Crystal	Space group	Case	Theory	Remark	Result	measured
tetradymite (Bi₂Te₂S)	R3̄m	2D form, N = 2 layers	HSE06	-	electron affinity (EA) 4.49 eV	-
Si₇C₂Ge₅	R3m	-	PBE	-	unit-cell parameter a 3.738 angstrom; lattice parameter c 64.60 angstrom	-
Sr3Ca4	Cm	-	PBE+D3(BJ)	-	DOS near E_F (about ±0.4 eV) 1.184 states/eV per atom	-
In₂GaAl₂N₅	R3m	C substitutional on N (next to 3 Ga and 1 In), 1 in every 15 substituted	LDA	doubtful	total spin magnetic moment of the cell 0.011 μB; maximum site-projected spin moment 0.003 μB	-
CdHgI₄	P4̄m2	neutral Hg-on-Cd antisite, 24-atom supercell, elemental reference states	vdW-DF2	-	energy of formation 0.99 eV	-
Mo₃CrN₄	P3̄m1	-	PET-OMat-S (machine-learned potential)	-	K_0 317 GPa	-
Al2PAs	R-3m	(11-20) surface, 16.4 Å film	LDA	-	WF 4.89 eV	-
Ge3Si7C2	Cm	-	LAK	-	calculated VBM–CBM gap 0.00 eV	-
wurtzite AlAs	P6₃mc	-	PBE0@PBE	-	calculated direct gap E_g,dir 3.133 eV	AlAs (zinc blende, F-43m): smallest direct gap 3.03 eV (300 K)
GaAl₄As₅(100) surface	I4̄	thickness t = 9.0 Å	PBE	doubtful: it includes the strain energy of another functional's geometry	E_surf 1.16 J m⁻²	-
La₂NiZnSb₄	P4̄m2	neutral Zn-on-Sb antisite (site 2 of 3), 32-atom supercell, elemental reference states	PET-OMat-S (machine-learned potential)	-	energy of formation 0.79 eV	-
SiC	Cm	Sb substitutional on Si (site 4 of 6), doped with 16.7% antimony	GFN1-xTB (tight binding)	-	calculated energy of the lowest unoccupied state relative to the highest occupied state 0.000 eV	-
Pb₂Be₂MgS₅(100) surface	C2/m	thickness t = 19.3 Å	PBE	-	mean nearest-neighbour distance 2.293 angstrom; vertical distance between the film's topmost and bottommost nuclei 17.86 angstrom; shortest interatomic distance 1.981 angstrom	-
GeSi3	C2/m	(001) surface, 6.7 Å film, hydrogen-capped	HSE06@PBE	-	ionization energy 5.63 eV	-
Te5Se	P2	(100) surface, 5.8 Å film	rSCAN	-	electron affinity (EA) 4.86 eV	-
CdCl₂	-	neutral Cl vacancy in a sheet, 36-atom supercell	PBE	-	geometric thickness (center to center of the outermost atoms) 3.047 angstrom; mean outward displacement of first-shell atoms from the defect site -0.022 angstrom; largest atomic shift in the host crystal 0.162 angstrom	-
Sn₂S₃Se	Pmc2₁	2D form, N = 2 layers	PET-OMat-S+D3(BJ) (machine-learned potential)	-	cleavage energy 0.34 J m⁻²	-
CrTaO4	I41md	(110) surface, 9.3 Å film	PBEsol	-	ionization energy 5.98 eV	-
Ge₂SiN₄(010) surface	P2₁/m	thickness t = 7.6 Å	HSE06@PBE	-	ionization energy 6.73 eV	-
W₃MoSe₄Te₄	Pm	Sb substitutional on W (next to 4 Se, 2 Te and 2 W), 1 in every 6 substituted	r2SCAN	doubtful: it includes the strain energy of another functional's geometry	substitution energy E_sub 2.51 eV	-
AlB5As6	Pm	neutral As vacancy (site 4 of 6), 24-atom cell, from the pure elements	PBE	doubtful: it includes the strain energy of another functional's geometry	energy of formation 1.61 eV	-
FePt₂Hg	P4/mmm	-	PBE	-	ΔH_f -0.10 eV per atom	-
BaTeS₂(100) surface	P4̄2₁m	thickness t = 10.8 Å	r2SCAN	-	E_surf 0.38 J m⁻²	-
Mg3Zn3SSe5	Cm	(010) surface, 18.5 Å film	PBEsol+D3(BJ)	-	electron affinity (EA) 4.12 eV	-
CuAu-ordered InGaP₂	P4̄m2	neutral Ga-on-P antisite, 32-atom supercell, elemental reference states	SevenNet-0 (machine-learned potential)	-	energy of formation 1.28 eV	-
Hf₂TaC₃(101̄0) surface	P3̄m1	thickness t = 8.3 Å	r2SCAN	-	DOS near E_F (about ±0.2 eV) 0.281 states/eV per atom	-
ZnHg3Te4	P-43m	-	PBEsol	-	volume per atom 32.7 Å³/atom	-
Ga₂Al₃P₄As(010) surface	Cm	thickness t = 5.8 Å	PET-MAD-S 1.6 (machine-learned potential)	-	E_surf 0.97 J m⁻²	-
LaMn2Si2	I4/mmm	(101) surface, 3.7 Å film	PBE	doubtful: it includes the strain energy of another functional's geometry	E_surf 1.82 J m⁻²	-
LaIr₂As₂	P4/nmm	-	PET-OMat-S (machine-learned potential)	-	ΔH_f -0.80 eV per atom	-
PrAg2Si2	I4/mmm	-	r2SCAN	-	total magnetic moment per atom 0.46 μ_B/atom	-
MgZnO₂(112̄0) surface	P3m1	thickness t = 6.6 Å	PBE	-	electron affinity (EA) 3.62 eV	-